Crystal	Symmetry	Functional	Result
Ba4GeBr3	P2/c	r²SCAN+rVV10	Bader volume averaged over Ba sites 31.4 Å3; Bader volume averaged over Ge sites 50.7 Å3; Bader volume averaged over Br sites 41.2 Å3
Ba2Pt3IrO12	C2/m	DFT-r2SCAN	Bader volume averaged over Ba sites 26.5 Å3; Bader volume averaged over Pt sites 12.0 Å3; Bader volume averaged over Ir sites 11.0 Å3; Bader volume averaged over O sites 12.2 Å3
Cs3PuS3	P-1	r²SCAN+rVV10	Bader volume averaged over Cs sites 41.2 Å3; Bader volume averaged over Pu sites 25.9 Å3; Bader volume averaged over S sites 41.9 Å3
Bi3CuS5	C2/m	DFT-r2SCAN	Bader volume averaged over Bi sites 23.2 Å3; Bader volume averaged over Cu sites 14.5 Å3; Bader volume averaged over S sites 26.8 Å3
AgScCl4	C2/m	r²SCAN+rVV10	Bader volume averaged over Ag sites 20.5 Å3; Bader volume averaged over Sc sites 9.7 Å3; Bader volume averaged over Cl sites 28.8 Å3
Ba2Sr3InAl5	P-6m2	DFT-r2SCAN	Bader volume averaged over Ba sites 28.8 Å3; Bader volume averaged over Sr sites 24.7 Å3; Bader volume averaged over In sites 64.9 Å3; Bader volume averaged over Al sites 28.9 Å3
Li2NiP4O12	Cc	r²SCAN+U	Bader volume averaged over Li sites 3.4 Å3; Bader volume averaged over Ni sites 8.8 Å3; Bader volume averaged over P sites 2.9 Å3; Bader volume averaged over O sites 15.9 Å3
V2WCr6	R-3	DFT-r2SCAN	Bader volume averaged over V sites 11.5 Å3; Bader volume averaged over W sites 18.9 Å3; Bader volume averaged over Cr sites 12.8 Å3
Rb2LiGdCl6	Fm-3m	r²SCAN+rVV10	Bader volume averaged over Rb sites 29.2 Å3; Bader volume averaged over Li sites 3.5 Å3; Bader volume averaged over Gd sites 15.6 Å3; Bader volume averaged over Cl sites 32.7 Å3
K4Cu3MgF12	Cmmm	r²SCAN+U	Bader volume averaged over K sites 17.3 Å3; Bader volume averaged over Cu sites 8.5 Å3; Bader volume averaged over Mg sites 4.3 Å3; Bader volume averaged over F sites 13.3 Å3
Cs2FeCl5	P2_1/c	r²SCAN+U+rVV10	Bader volume averaged over Cs sites 38.5 Å3; Bader volume averaged over Fe sites 11.1 Å3; Bader volume averaged over Cl sites 35.2 Å3
Ca2MgAsN	P4/mmm	DFT-r2SCAN	Bader volume averaged over Ca sites 13.2 Å3; Bader volume averaged over Mg sites 7.0 Å3; Bader volume averaged over As sites 42.2 Å3; Bader volume averaged over N sites 20.1 Å3
ScCu4Zn2	I4/mmm	DFT-r2SCAN	Bader volume averaged over Sc sites 11.2 Å3; Bader volume averaged over Cu sites 14.6 Å3; Bader volume averaged over Zn sites 12.8 Å3
Ta3Ru2Pt	Cmmm	DFT-r2SCAN	Bader volume averaged over Ta sites 13.5 Å3; Bader volume averaged over Ru sites 17.5 Å3; Bader volume averaged over Pt sites 20.0 Å3
Li5Mn6O12	P1	r²SCAN+U	Bader volume averaged over Li sites 3.0 Å3; Bader volume averaged over Mn sites 7.7 Å3; Bader volume averaged over O sites 13.2 Å3
Hf5P2Te4	R-3m	r²SCAN+rVV10	Bader volume averaged over Hf sites 14.5 Å3; Bader volume averaged over P sites 22.9 Å3; Bader volume averaged over Te sites 33.3 Å3
Gd2ReC2	Pnma	DFT-r2SCAN	Bader volume averaged over Gd sites 17.1 Å3; Bader volume averaged over Re sites 22.1 Å3; Bader volume averaged over C sites 14.5 Å3
Ca5Cu4	P21/c	DFT-r2SCAN	Bader volume averaged over Ca sites 16.7 Å3; Bader volume averaged over Cu sites 36.1 Å3
Mg4SnS6	Cc	DFT-r2SCAN	Bader volume averaged over Mg sites 6.5 Å3; Bader volume averaged over Sn sites 17.6 Å3; Bader volume averaged over S sites 35.2 Å3
Y6GaAl5	Cmmm	DFT-r2SCAN	Bader volume averaged over Y sites 17.6 Å3; Bader volume averaged over Ga sites 28.4 Å3; Bader volume averaged over Al sites 28.9 Å3
YGaAl2	Cmcm	DFT-r2SCAN	Bader volume averaged over Y sites 16.6 Å3; Bader volume averaged over Ga sites 26.2 Å3; Bader volume averaged over Al sites 19.7 Å3
Zr3ZnAl	Cmcm	DFT-r2SCAN	Bader volume averaged over Zr sites 18.4 Å3; Bader volume averaged over Zn sites 20.2 Å3; Bader volume averaged over Al sites 23.0 Å3
Rb3Cd2SbO6	C2/m	DFT-r2SCAN	Bader volume averaged over Rb sites 21.6 Å3; Bader volume averaged over Cd sites 15.3 Å3; Bader volume averaged over Sb sites 9.6 Å3; Bader volume averaged over O sites 14.0 Å3
NaAgPdF6	P-31c	DFT-r2SCAN	Bader volume averaged over Na sites 8.2 Å3; Bader volume averaged over Ag sites 18.6 Å3; Bader volume averaged over Pd sites 10.8 Å3; Bader volume averaged over F sites 14.8 Å3